With r²SCAN+rVV10//rev-vdW-DF2, we obtain for SiH₄* → SiH₃* + H* on tetragonal MoSi₂(112), Si-terminated, 1.8 C₆H₆ nm⁻² precoverage (1.65 nm² surface supercell) (remark: not checked against measurements; an adsorbed state may be short-lived) a surface reaction energy ΔE, each adsorbate in its own cell of -0.72 eV.
With HSE06 hybrid DFT, we obtain for a silicon vacancy near the interface of SiO₂ with the (001) surface of relaxed Si₀.₂₅Ge₀.₇₅ (1.0 Å into the Si0.25Ge0.75 from interface 1, at a site bonded to 1 Ge + 1 O + 2 Si) (remark: one site in one model) a net magnetic moment (spin only) in charge state -2 of 0.00 μ_B and a shortest O-Si distance across the vacancy in charge state -2 of 1.66 Å.
Calculations on a surface Co atom (bonded to 9 Co, and to Cl of the adsorbate; 0.1 Å above the adsorbate-free surface's top heavy atom; one of 4 alike) beside reacted WOCl4 (split into Cl3OW (on Co) and Cl (on Co)) on uncovered (0001) face of cobalt (1.19 nm⁻² coverage) with PBEsol ΔSCF on r²SCAN+rVV10 geometries (remark: its lab check passed, but had no case like this; its calibration, in a metal, may not carry over; other products may be lower; about the mean of a spin-split line) yield a Co 2p3/2 binding energy (referenced to the Fermi level, calibrated to one measured line) of 778.15 eV.
Calculations on a surface W atom (bonded to 10 W, and to N of the adsorbate; 0.1 Å above the adsorbate-free surface's top heavy atom) beside intact adsorbed BuNH2 on bare W(110) (coverage 0.88 per nm²) with r²SCAN ΔSCF on r²SCAN+rVV10 geometries (remark: its lab check passed, but had no case like this) yield a W 4f7/2 binding energy (referenced to the Fermi level, calibrated to one measured line) of 31.32 eV, a W 4f7/2 binding energy shift relative to the substrate peak of -0.07 eV, a W 4f7/2 BE shift from the substrate line (initial-state part only) of 0.10 eV and a final-state component of the W 4f7/2 CLS (referenced to the substrate line) of -0.17 eV.